When a single Al adatom on Ni(100) is calculated with RPBE, the shortest interatomic distance to Ni at the top of the lowest hopping barrier is 2.32 angstrom, the height above the topmost atom of the clean surface at the saddle point of the lowest-barrier hop is 1.90 angstrom, the net atomic charge from Bader analysis at the saddle of the easiest hop is 0.85 e and the absolute Hirshfeld spin moment of the adatom at the saddle point of the easiest hop is 0.03 Bohr magnetons.